Computed values

Task: estimate the r2SCAN meta-GGA result for a neutral V_W center in WTaSe4 (P-6m2) (24 atoms/cell).
Answer: near-Fermi-level density of states (DOS, window half-width ≈ 0.4 eV) 0.633 states/eV per atom

Task: estimate the DFT (PBE) result for a neutral S_Ga center in a sheet of gallium(II) sulfide (GaS) (36 atoms/cell).
Answer: distance between the outermost atomic planes 5.307 Å, average outward displacement of the defect's nearest neighbors 0.159 Å and greatest distance moved by any host atom 0.607 Å

Task: estimate the DFT (PBE) result for CsO3Cl (R3m).
Answer: theoretical Eg 5.39 eV

Q: What does DFT (PBEsol) give for a (100)-oriented surface of GaAl2PAs2 (Imm2) (9.9-Å-thick slab)?
A: The surface energy γ is 0.83 J/m^2.

Task: estimate the SCAN result for a 2D sheet of silicon phosphide (SiP).
Answer: electron affinity 3.91 eV

Q: What does DFT (PBEsol) give for a neutral V_Hf center (site 1 of 2) in ordered Hf0.75Zr0.25O2 (Amm2) (24 atoms/cell) (remark: doubtful)?
A: The largest atomic spin magnetic moment is 0.632 Bohr magnetons.

Task: estimate the optB88-vdW result for ordered Mg0.125Hg0.375Zn0.5S (R3m).
Answer: theoretical Eg 0.76 eV

Q: What does DFT-LDA give for Sn2GeC3Si4 (Cm)?
A: The cell volume per atom is 15.9 A^3/atom.

Task: estimate the DFT (PBE) result for Ga3In3P5As (Cm).
Answer: theoretical largest eigenvalue gap in the neighborhood of the Fermi level 0.467 eV and theoretical HOMO-LUMO gap 0.467 eV

Q: What does DFT (PBE) give for ordered AlP0.2As0.8 (R3m)?
A: The S-wave velocity of the polycrystalline material is 3.499 km/s and the Debye temperature (elastic) is 407.0 K.

Task: estimate the rev-vdW-DF2 result for P substituting for S (site 2 of 3) in W2S3Se (P3m1) (1 in 12).
Answer: cell length a 3.213 Å, unit cell dimension c 12.41 Å, mean distance between the dopant and its 3 nearest neighbours 2.414 Å and lattice volume change on a per-atom basis -0.570 %

Q: What does DFT (PBE) give for a (100)-oriented surface of SnFeMn2 (Ama2) (4.3-Å-thick slab)?
A: The E_vac − EF is 4.36 eV.